First-principles data

When B1 Mn1 O1 P1 (space group Pmc2_1) is calculated with r2SCAN+U and HSE06, the electronic permittivity is 7.58, the ionic permittivity is 7.99, the refractive index is 2.75, the birefringence is 0.084, the reflectance below the gap is 0.218 and the electronic polarisability is 8.38 Å³ per formula unit.
We ran r2SCAN+U and HSE06 on Ba3 F2 Mn2 O14 V4 (space group C2/m) and found that its electronic permittivity is 3.44, its ionic permittivity is 6.89, its refractive index is 1.85, its birefringence is 0.123, its reflectance below the gap is 0.090 and its electronic polarisability is 39.1 Å³ per formula unit.
We ran HSE06 on In1 O3 Sc1 (space group Pnma) and found that its electronic permittivity is 4.19, its refractive index is 2.05, its birefringence is 0.044, its reflectance below the gap is 0.118 and its electronic polarisability is 7.34 Å³ per formula unit.
We ran HSE06 on trigonal K2GeF6 and found that its electronic permittivity is 1.99, its refractive index is 1.41, its birefringence is 0.011, its reflectance below the gap is 0.029 and its electronic polarisability is 7.44 Å³ per formula unit. Experimentally, it has a refractive index of 1.383 (single crystal, at 589 nm, in the basal plane).
We ran HSE06 on S1 Zn1 (space group P3m1) and found that its electronic permittivity is 5.13, its refractive index is 2.26, its birefringence is 0.010, its reflectance below the gap is 0.150 and its electronic polarisability is 5.42 Å³ per formula unit. In the lab, S1 Zn1 (wurtzite, P63mc) shows a size of the birefringence of 0.004 (single crystal, at 1400 nm). In the lab, S1 Zn1 (zincblende, F-43m) shows an electronic permittivity of 5.07 and a refractive index of 2.3.
When LaYGa2O6 (space group Pmc21) is calculated with r2SCAN, the electronic permittivity is 4.40, the ionic permittivity is 17.9, the refractive index is 2.10, the birefringence is 0.024, the reflectance below the gap is 0.126 and the electronic polarisability is 14.5 Å³ per formula unit.
We ran r2SCAN+U and HSE06 on Ba1 Mn2 O8 V2 (space group R-3) and found that its electronic permittivity is 4.09, its ionic permittivity is 8.01, its refractive index is 2.02, its birefringence is 0.073, its reflectance below the gap is 0.114 and its electronic polarisability is 21.0 Å³ per formula unit.
When Tl3CoCl5 (space group I4/mcm) is calculated with HSE06, the electronic permittivity is 4.00, the refractive index is 2.00, the birefringence is 0.047, the reflectance below the gap is 0.111 and the electronic polarisability is 29.3 Å³ per formula unit.
We ran HSE06 on Ag3 F7 Ti1 (space group R3m) and found that its electronic permittivity is 3.05, its refractive index is 1.75, its birefringence is 0.034, its reflectance below the gap is 0.074 and its electronic polarisability is 14.1 Å³ per formula unit.
When Cu3V2O8 (space group P21/c) is calculated with HSE06, the electronic permittivity is 4.58, the refractive index is 2.14, the birefringence is 0.210, the reflectance below the gap is 0.132 and the electronic polarisability is 19.4 Å³ per formula unit.
We ran r2SCAN and r2SCAN+rVV10 on RbAuSe (space group Cmcm) and found that its electronic permittivity is 4.58, its ionic permittivity is 2.69, its refractive index is 2.14, its birefringence is 0.501, its reflectance below the gap is 0.132 and its electronic polarisability is 12.2 Å³ per formula unit.
When BaB2S4 (space group R-3c) is calculated with r2SCAN and r2SCAN+rVV10, the electronic permittivity is 4.17, the ionic permittivity is 3.76, the refractive index is 2.04, the birefringence is 0.401, the reflectance below the gap is 0.117 and the electronic polarisability is 20.6 Å³ per formula unit.